DFT results

In<sub>2</sub>Ga<sub>2</sub>AlAs<sub>5</sub> in No. 44, +3.6% biaxial strain in the (001) plane by DFT-PBEsol => strain energy per atom 16.91 meV atom⁻¹, mean biaxial stress (tension positive) 2.915 GPa
Cd<sub>2</sub>SSe in No. 156, +1.5% uniaxial strain along [0001] by DFT-PBE => strain energy per atom 1.032 meV atom⁻¹, uniaxial stress σ (positive in tension) 0.916 GPa